With r2SCAN+rVV10, we obtain for a Ti_Zr center in cubic V₂ZrO₇ in Pa3̄ (substitution level 1/4) a substitution energy of 1.37 eV. Calculations on the gallium tin telluride Ga₂SnTe in I4̄2d with PET-OMat-S (machine-learned potential) yield a Hill shear modulus of 19.22 GPa, a Hill-averaged Young's modulus of 48.82 GPa, a single-crystal elastic constant C11 of 52.23 GPa, a single-crystal elastic constant C12 of 28.20 GPa, a single-crystal elastic constant C13 of 26.03 GPa and a single-crystal elastic constant C33 of 53.80 GPa. With r²SCAN, we obtain for ZrTi2N3 in P-62c an electronic DOS in a window of about ±0.4 eV centered on the Fermi energy of 0.387 states/eV per atom, a spin polarization near the Fermi level of -18.91 %, a maximum local spin moment of 0.633 μ_B and an enthalpy of mixing ΔH_mix from the P6̄2m end members TiN and ZrN of 16.73 meV atom⁻¹. With LDA+U, we obtain for a neutral Oᵢ center in ferrous pseudobrookite (Ti₂FeO₅) (supercell size: 48 atoms) a cell spin magnetic moment of 26 μ_B and a maximum local spin moment of 4.067 μ_B. Calculations on an Al_Ge center (site 2 of 2) in palladium germanide Pd₂Ge in P31m (substitution level 1/9) with r²SCAN yield a lattice constant a of 6.691 angstrom, a unit-cell parameter c of 3.482 angstrom, an average distance from the impurity site to the 9 nearest atoms of 2.609 angstrom and a relative change in mean atomic volume of -0.226 %. With N12, we obtain for FeCo4Ga5 in P4/mmm (remark: doubtful: it includes the strain energy of another functional's geometry) a formation energy per atom of -0.47 eV/atom. Calculations on the Nb-Pt compound Nb₄Pt in Fmmm with WC (remark: doubtful: it includes the strain energy of another functional's geometry) yield a formation energy per atom of -0.23 eV/atom. Calculations on the (110) facet of Ta-Nb-Mo compound Ta₄Nb₄Mo in I4/mmm (film thickness 13.8 Å) with r2SCAN+SOC yield an electron work function of 4.69 eV. Calculations on a neutral V_Zn center (site 1 of 2) in cadmium zinc telluride CdZn₃Te₄ in P4̄m2 (pure-element reservoirs, 32-atom supercell) with MACE-MPA-0 (machine-learned potential) yield a ΔE_f of 1.63 eV. Calculations on Hf5ZrCo4 in P4/mmm with r²SCAN yield a formation energy per atom of -0.33 eV/atom. With PBEsol, we obtain for the (010) surface of Ca2MnO4 in Pbam (4.6 Å film) a maximum local spin moment of 2.554 μ_B. With HISS, we obtain for a neutral Ga-on-Co antisite in Sc3RuCo2Ga3 in P31m (27-atom cell) (remark: doubtful: the run may have ended in a false, metastable or unconverged electronic or spin state) an electronic DOS in a window of about ±0.4 eV centered on the Fermi energy of 0.415 states/eV per atom, a spin polarization near the Fermi level of -7.61 %, a cell spin magnetic moment of 5.15 μ_B and a maximum local spin moment of 1.913 μ_B. With PBEsol, we obtain for a neutral Ge vacancy (site 2 of 2) in Si2CGe in Pmc21 (32-atom cell, from the pure elements) a ΔE_f of 0.33 eV. With HSE06, we obtain for a Ra_Rb center (site 1 of 2) in hexagonal Rb₂GeF₆ in P6₃mc (substitution level 1/8) a lattice constant a of 6.055 angstrom, a unit-cell parameter c of 9.759 angstrom, an average distance from the impurity site to the 12 nearest atoms of 3.004 angstrom and a relative change in mean atomic volume of 0.297 %. With r²SCAN, we obtain for the (110) surface of Rb2PdF3Br in Amm2 (5.4 Å film) (remark: doubtful: the cells may differ in a second way, such as a distortion that only some of them made, so their differences needn't come from the stated change) a specific surface energy of 0.28 J/m². Calculations on Hf3AlP in Cmcm with HSEsol yield an atomic volume of 19.4 Å^3/atom. With HSE06, we obtain for a Tl_Al center in 2H-AlCuO₂ (substitution level 1/18) a substitution energy of 8.45 eV. Calculations on Cd substituting for Bi in Bi2O2Se in I4/mmm (1 in 10) with LMBJ yield a calculated largest gap near E_F of 1.413 eV and a calculated gap between the highest occupied and lowest unoccupied levels of 0.000 eV. With PBEsol, we obtain for the (001) facet of tungsten molybdenum oxide WMo₂O₆ in P4₂/mnm (film thickness 16.2 Å) a specific surface energy of 1.34 J/m². Calculations on Bi substituting for Te (site 1 of 4) in NbWMo2Te8 in P-6m2 (1 in 32) with rVV10 (remark: doubtful: the cells may differ in a second way, such as a distortion that only some of them made, so their differences needn't come from the stated change) yield an electronic DOS in a window of about ±0.4 eV centered on the Fermi energy of 0.419 states/eV per atom. With PBEsol, we obtain for the (101) facet of tantalum boride Ta₃B₂ in P4/mbm (film thickness 8.7 Å) an electron work function of 4.02 eV. With LDA, we obtain for the (010) facet of GaIn₄As₄Sb in Cm (film thickness 8.6 Å) an EA of 4.06 eV. Calculations on the (010) surface of Mg2NiGa3 in Cmcm (4.2 Å film) with r²SCAN yield a specific surface energy of 1.22 J/m². With OFR2, we obtain for a neutral Ni vacancy in Ni2H in P-3m1 (27-atom cell) (remark: doubtful) a cell spin magnetic moment of 3.333 μ_B. With PBEsol, we obtain for the hafnium gallium carbide Hf₂GaC in R3̄m a formation energy per atom of -0.80 eV/atom. With MACE-MPA-0 (machine-learned potential), we obtain for Co substituting for Si in Ir2Si in Pnma (1 in 8) a substitution energy of 2.20 eV. Calculations on the Ta-Nb-W-Ir compound Ta₄NbW₃Ir₂ in Amm2 with r2SCAN+rVV10+SOC (remark: doubtful: it includes the strain energy of another functional's geometry) yield a formation energy per atom of -0.28 eV/atom. With HISS+SOC, we obtain for Co2HfSiGe in Cmcm (remark: doubtful: it includes the strain energy of another functional's geometry) an enthalpy of mixing ΔH_mix from the I4/mmm end members Co₂HfSi₂ and Co₂HfGe₂ of 0.382 meV atom⁻¹. With r²SCAN, we obtain for the (11-20) surface of TaCu2 in P6/mmm (6.3 Å film) an electronic DOS in a window of about ±0.2 eV centered on the Fermi energy of 0.869 states/eV per atom. Calculations on the strontium niobium vanadium oxide Sr₅NbV₃O₁₅ in P3m1 with PBEsol (remark: doubtful) yield a m_e* of 1.44 m₀. With PBEsol, we obtain for a neutral Oᵢ center in strontium tin telluride SrSn₂Te₃ in P3̄m1 (pure-element reservoirs, 24-atom supercell) a ΔE_f of -1.69 eV. With N12, we obtain for the calcium mercury iodide CaHgI₂ in R3̄m a reciprocal of the direction-averaged inverse hole effective mass of 2.510 m₀.